Simulation summary

r2SCAN + spin-orbit coupling gives VMnAl [P3m1] a Mn orbital moment for magnetization along the c axis of 0.013 μB and a m_orb(Mn) for M ∥ a of 0.010 μB.

r2SCAN+U shifted to the HSE06 gap predicts that NiCrV4O12 [P1] has an E_onset (direct absorption, α = 10/μm) of 2.80 eV.

r²SCAN gives LaAu2 [P6/mmm] an unsigned quadrupole coupling constant (QCC) of Au of 471 MHz and a max. NQR freq. (Au) of 235 MHz.

r2SCAN shifted to the HSE06 gap gives CrGeOS [P1] a calculated absorption edge offset above Eg of 0.24 eV, an E_onset (direct absorption, α = 10/μm) of 1.79 eV, a direct absorption coefficient at 589 nm of 15 per μm and an ideal solar cell efficiency η (thickness L = 0.5 μm, direct absorption) of 23.5 %.

r2SCAN+rVV10 gives Ba6RhP2 [C2/m] an intraband plasma frequency of 0.38 eV, a root mean square (RMS) electron velocity on the Fermi surface of 1.79 ×10⁵ m/s, a ρ·λ of 713 ×10⁻¹⁶ Ω m², a smallest intraband plasma frequency of 0.26 eV, a highest plasma frequency ωp in any direction of 0.46 eV and a ρλ product along the best axis of 522 ×10⁻¹⁶ Ω m².

r²SCAN gives Na3NpF8 [I4/mmm] a calculated energy band gap of 0.8 eV.

r2SCAN shifted to the HSE06 gap gives Sr2CuO3 [Immm] a νd of 9.3.

r²SCAN gives a neutral titanium vacancy in Ti3AlC2 MAX phase (4f site at (1/3, 2/3, 0.13), Ti-rich limit) (remark: ends as Al on Ti's site beside a vacancy of Al) a formation energy E_f of 4.4 eV.

r2SCAN + spin-orbit coupling predicts that Y2CoRu [Fm-3m] has a magnetic anisotropy energy density of -0.16 MJ/m³ and an E_MAE of -0.079 meV per magnetic atom.

r2SCAN + spin-orbit coupling gives Bi4GeTe7 [P-3m1] (remark: The undoped crystal's own electrons and holes change the coefficient by 10 μV/K or more up to 10¹⁹ per cm³ at 300 K, up to 10²⁰ at 600 K and up to 10²⁰ at 900 K, and the second set's often at heavier doping and lower temperature too. Those values hang on the gap, and on giving electrons and holes the same relaxation time. r2SCAN can close a real gap. HSE06 gives these bands a gap of 0.01 eV) a thermoelectric power of the undoped crystal at 300 K of 4 μV/K, a thermoelectric power of the undoped crystal at 600 K of 27 μV/K and a thermoelectric power of the undoped crystal at 900 K of 4 μV/K.

r2SCAN+rVV10 with HSE06 band edges gives a sulfur atom occupying a fluorine lattice site in C17H10AgF5N4O2 [P-1] (atomic position 2i: 0.39, 0.67, 0.2) a (+/0) defect level above the top of the valence band of 0.32 eV.

r2SCAN+rVV10 predicts that KHg2RuCl8 [P-1] has a zz component of the Hg electric-field-gradient tensor in its principal axis system of -10.1 ×10²¹ V/m² and an asymmetry parameter η of the Hg EFG tensor of 0.86.

r²SCAN predicts that Ir-193 Moessbauer spectrometry of V5Cr4Ir [P4/mmm] has a Mössbauer quadrupole splitting of iridium of -1.71 mm/s, a zz component of the Ir electric-field-gradient tensor in its principal axis system of -11.1 ×10²¹ V/m² and an asymmetry parameter η of the Ir EFG tensor of 0.00.

r2SCAN + spin-orbit coupling predicts that Mn2Fe [I4/mmm] has a magnetic anisotropy energy density of -2.56 MJ/m³ and an E_MAE of -0.21 meV per magnetic atom.

r²SCAN gives Mg8Pt2Ag [Imm2] a zz component of the Pt electric-field-gradient tensor in its principal axis system of 3.93 ×10²¹ V/m² and an asymmetry parameter η of the Pt EFG tensor of 0.54.

r2SCAN + spin-orbit coupling predicts that SnReF6 [Fm-3m] has a m_orb(Re) for M ∥ [1 1 −1] of -0.204 μB, a m_orb(F) for M ∥ [1 1 −1] of 0.007 μB, a m_orb(Re) for M ∥ [1 −1 0] of -0.202 μB and a m_orb(F) for M ∥ [1 −1 0] of 0.007 μB.

r2SCAN+rVV10 with HSE06 band edges predicts that a film of NaCl(100) on PbSe(100) (remark: this method missed its lab check) has a CBO (NaCl relative to PbSe) of 3.15 eV.

HSE06 + spin-orbit coupling gives holes in Bi2Te3 [C2/m] a thermopower S with 1e+19 carriers/cm³ at 900 K of -9 μV/K.

r2SCAN+rVV10 with HSE06 band edges gives a W2C(010)/Ca2Ge(001) stack (remark: this method failed a lab check: a barrier's change between two metals on one substrate) a φBn of 0.48 eV and a φBp of 0.22 eV.

r2SCAN with HSE06 band edges predicts that a fluorine vacancy in YOF [P2_1/c] (under the most favorable growth conditions for the defect) (remark: further charges may be stable) has a defect formation energy at the valence band maximum (q = 0) of 0.70 eV.

r2SCAN+rVV10 shifted to the HSE06 gap predicts that BiZrCl2 [P-1] has an index of refraction at 589 nm of 2.89.

r²SCAN predicts that Ta5Rh4Ir [P4/mmm] has a zz component of the Ir electric-field-gradient tensor in its principal axis system of -0.39 ×10²¹ V/m², an asymmetry parameter η of the Ir EFG tensor of 0.00, an unsigned quadrupole coupling constant (QCC) of Ir of 7.75 MHz and a max. NQR freq. (Ir) of 3.88 MHz.

r²SCAN predicts that CuInW2O8 [C2/c] has a polaron-renormalised hole mass of 5.5 m0.

r2SCAN+rVV10 gives I41md NbP(001) on P-62m Pd2Ge(10-11) (remark: the work of separation and contact potential missed their lab checks) a separation work of 2.23 J m⁻² and a contact potential difference of 0.02 eV.

r2SCAN0 predicts that 1T-VSe2 has a ΔHf of -1.0 eV atom⁻¹.

HSE06 predicts that AgMgMnCl6 [P-31c] has a maximum absolute local magnetic moment on Mn (atomic-sphere integration) of 4.16 μB.

r2SCAN+rVV10 predicts that In3SbS2 [Pmn2_1] has a 1D u_rms(In) at 0 K of 0.047 Å, a 1D u_rms(Sb) at 0 K of 0.039 Å and a 1D u_rms(S) at 0 K of 0.062 Å.

r²SCAN predicts that CsPt(SO4)2 [P-1] (evaluated at temperature T = 300 K) has an a-axis lattice thermal conductivity of 2.9 W/(m K).

r2SCAN+rVV10 gives La4RhIrSe2 [P2/m] a zz component of the Ir electric-field-gradient tensor in its principal axis system of -12.4 ×10²¹ V/m², an asymmetry parameter η of the Ir EFG tensor of 0.21, an unsigned quadrupole coupling constant (QCC) of Ir of 244 MHz and a max. NQR freq. (Ir) of 123 MHz.

r2SCAN + spin-orbit coupling gives hole carriers in ZnS [P3m1] a thermopower S with 1e+18 carriers/cm³ at 900 K of 730 μV/K, a thermopower S with 1e+19 carriers/cm³ at 900 K of 532 μV/K, a thermopower S with 1e+20 carriers/cm³ at 900 K of 336 μV/K and a thermopower S with 1e+21 carriers/cm³ at 900 K of 154 μV/K.

r²SCAN predicts that PtCu [P-6m2] has a zz component of the Pt electric-field-gradient tensor in its principal axis system of 0.78 ×10²¹ V/m² and an asymmetry parameter η of the Pt EFG tensor of 0.00.

GW (G₀W₀@r2SCAN) gives AgCuIn2Te4 [I-4] a calculated direct gap Eg^dir of 0.96 eV, a calculated SOC-corrected band gap of 0.77 eV and a calculated minimum direct band gap with spin-orbit coupling of 0.77 eV.